Simulation summary

| Crystal | Case | Method | Remark | Result |
|---|---|---|---|---|
| amorphous TiO₂ with 4.1 OH/nm² | MoCl5 adsorbed on a full inhibitor layer of aniline (bound by aniline + OH* → C6H6N* + H2O; 2.7 per nm²), 1.46 nm² supercell | transition-state theory on r2SCAN+rVV10 | not checked against measurements; its electronic state is in doubt; one patch of a glass that a learned potential made; with estimated vibrations | Arrhenius parameter Ea of molecular desorption at 400 °C 1.52 eV; log10 A (s⁻¹), molecular desorption, 400 °C 18.6; lg(k_des/s⁻¹), molecular desorption, T = 250 °C 3.9; lg(k_des/s⁻¹), molecular desorption, T = 400 °C 7.2; lg(k_des/s⁻¹), molecular desorption, T = 550 °C 9.3 |
| W(110) (clean surface) | tetrakis(ethylmethylamido)hafnium adsorbed on a full inhibitor layer of butanal (bound by butanal → C4H7O* + ½ H2; 4.0 per nm²), less one molecule per cell,, 1.48 nm² supercell | transition-state theory on rev-vdW-DF2//r2SCAN+rVV10 | not checked against measurements; with estimated vibrations | Arrhenius parameter Ea of molecular desorption at 250 °C 0.81 eV; lg(k_des/s⁻¹), molecular desorption, T = 150 °C 10.8; lg(k_des/s⁻¹), molecular desorption, T = 250 °C 12.6 |
| dried a-SiO₂ with strained, exposed Si sites and 1.4 free OH/nm² | aniline adsorbed, 1.45 nm² supercell | transition-state theory on rev-vdW-DF2//r2SCAN+rVV10 | not checked against measurements; one patch of a glass that a learned potential made; the slab has a lower form | Arrhenius parameter Ea of molecular desorption at 250 °C 1.50 eV; lg(k_des/s⁻¹), molecular desorption, T = 150 °C 0.6; lg(k_des/s⁻¹), molecular desorption, T = 250 °C 4.0; lg(k_des/s⁻¹), molecular desorption, T = 350 °C 6.3; lg(k_des/s⁻¹), molecular desorption, T = 450 °C 8.0 |
| Ru(0001) (clean surface) | H2O adsorbed on a full inhibitor layer of butylamine (bound by BuNH2 → C4H10N* + ½ H2; 2.5 per nm²), 1.57 nm² supercell | transition-state theory on rev-vdW-DF2//r2SCAN+rVV10 | r2SCAN+rVV10 missed its lab check on layers' densities and losses | Arrhenius parameter Ea of molecular desorption at 250 °C 0.50 eV; lg(k_des/s⁻¹), molecular desorption, T = 150 °C 9.0; lg(k_des/s⁻¹), molecular desorption, T = 250 °C 10.2; lg(k_des/s⁻¹), molecular desorption, T = 350 °C 11.0; lg(k_des/s⁻¹), molecular desorption, T = 450 °C 11.5 |
| a-Si₃N₄ surface bearing 4.3 NH₂ groups and 4.3 NH groups per nm² | RuO4 adsorbed on a full inhibitor layer of trichloro(propyl)silane (bound by Si(nPr)Cl3 + H* → SiC3H7Cl2* + HCl; 2.6 per nm²), 1.16 nm² supercell | transition-state theory on HSE06-D3(BJ)//r2SCAN+rVV10 | not checked against measurements; one patch of a glass that a learned potential made; the slab has a lower form; with estimated vibrations | Arrhenius parameter Ea of molecular desorption at 250 °C 0.29 eV; lg(k_des/s⁻¹), molecular desorption, T = 150 °C 12.0; lg(k_des/s⁻¹), molecular desorption, T = 250 °C 12.6; lg(k_des/s⁻¹), molecular desorption, T = 350 °C 13.1 |
| Mo(110) (clean surface) | MoCl5 adsorbed on a full inhibitor layer of trimethylamine (bound by NMe3 → C3H8N* + ½ H2; 3.3 per nm²), 1.54 nm² supercell | transition-state theory on rev-vdW-DF2//r2SCAN+rVV10 | not checked against measurements; the inhibitors move aside, over an unknown barrier; with estimated vibrations | Arrhenius parameter Ea of molecular desorption at 400 °C 3.86 eV; lg(k_des/s⁻¹), molecular desorption, T = 250 °C -19.1; lg(k_des/s⁻¹), molecular desorption, T = 400 °C -10.8; lg(k_des/s⁻¹), molecular desorption, T = 550 °C -5.6 |
| amorphous Al₂O₃ with 7.2 OH/nm² | methanesulfonic acid adsorbed, 1.11 nm² supercell | transition-state theory on ωB97M-V//r2SCAN+rVV10 | not checked against measurements; one patch of a glass that a learned potential made; the slab has a lower form | Arrhenius parameter Ea of molecular desorption at 250 °C 1.37 eV; lg(k_des/s⁻¹), molecular desorption, T = 150 °C 2.1; lg(k_des/s⁻¹), molecular desorption, T = 250 °C 5.3; lg(k_des/s⁻¹), molecular desorption, T = 350 °C 7.4; lg(k_des/s⁻¹), molecular desorption, T = 450 °C 8.9 |
| Cu(111) (clean surface) | HfCl4 adsorbed on a full inhibitor layer of 1,2,4-triazole (bound by triazole → C2H2N3* + ½ H2; 5.4 per nm²), 1.48 nm² supercell | transition-state theory on rev-vdW-DF2//r2SCAN+rVV10 | not checked against measurements; with estimated vibrations | Arrhenius parameter Ea of molecular desorption at 250 °C 1.42 eV; lg(k_des/s⁻¹), molecular desorption, T = 150 °C 0.0; lg(k_des/s⁻¹), molecular desorption, T = 250 °C 3.2; lg(k_des/s⁻¹), molecular desorption, T = 350 °C 5.4 |
| TiN(111), with a full layer of O in the places of the next N, and H on one O in three | HfI4 adsorbed, 0.93 nm² cell | transition-state theory on rev-vdW-DF2//r2SCAN+rVV10 | not checked against measurements | Arrhenius parameter Ea of molecular desorption at 250 °C 1.12 eV; lg(k_des/s⁻¹), molecular desorption, T = 150 °C 4.7; lg(k_des/s⁻¹), molecular desorption, T = 250 °C 7.3; lg(k_des/s⁻¹), molecular desorption, T = 350 °C 9.0; lg(k_des/s⁻¹), molecular desorption, T = 450 °C 10.2 |
| amorphous HfO2 with 6.7 OH per nm² | methoxytrimethylsilane adsorbed, 1.19 nm² cell | transition-state theory on ωB97M-V//r2SCAN+rVV10 | not checked against measurements; one patch of a glass that a learned potential made | Arrhenius parameter Ea of molecular desorption at 250 °C 1.30 eV; lg(k_des/s⁻¹), molecular desorption, T = 150 °C 3.3; lg(k_des/s⁻¹), molecular desorption, T = 250 °C 6.3; lg(k_des/s⁻¹), molecular desorption, T = 350 °C 8.3; lg(k_des/s⁻¹), molecular desorption, T = 450 °C 9.7 |
| Ir(111) (clean surface) | aniline adsorbed, 1.02 nm² supercell | transition-state theory on rev-vdW-DF2//r2SCAN+rVV10 | this method missed its lab check on desorption | Arrhenius parameter Ea of molecular desorption at 250 °C 2.37 eV; lg(k_des/s⁻¹), molecular desorption, T = 150 °C -7.8; lg(k_des/s⁻¹), molecular desorption, T = 250 °C -2.3; lg(k_des/s⁻¹), molecular desorption, T = 350 °C 1.3; lg(k_des/s⁻¹), molecular desorption, T = 450 °C 4.0 |
| W native oxide, modeled as a-WO₃ with 4.1 OH/nm² | tetrakis(dimethylamido)hafnium adsorbed, 1.46 nm² supercell | transition-state theory on optB88-vdW//r2SCAN+rVV10 | not checked against measurements; one patch of a glass that a learned potential made | Arrhenius parameter Ea of molecular desorption at 250 °C 1.88 eV; lg(k_des/s⁻¹), molecular desorption, T = 150 °C -0.8; lg(k_des/s⁻¹), molecular desorption, T = 250 °C 3.5; lg(k_des/s⁻¹), molecular desorption, T = 350 °C 6.4; lg(k_des/s⁻¹), molecular desorption, T = 450 °C 8.5 |
| amorphous Ta2O5 with 4.7 OH per nm² | bis(ethylcyclopentadienyl)ruthenium adsorbed on a full inhibitor layer of acetic acid (bound by AcOH + OH* → C2H3O2* + H2O; 3.9 per nm²), 1.27 nm² cell | transition-state theory on HSE06-D3(BJ)//r2SCAN+rVV10 | not checked against measurements; one patch of a glass that a learned potential made; the slab has a lower form; with estimated vibrations | Arrhenius parameter Ea of molecular desorption at 250 °C 0.80 eV; lg(k_des/s⁻¹), molecular desorption, T = 150 °C 8.7; lg(k_des/s⁻¹), molecular desorption, T = 250 °C 10.6; lg(k_des/s⁻¹), molecular desorption, T = 350 °C 11.8 |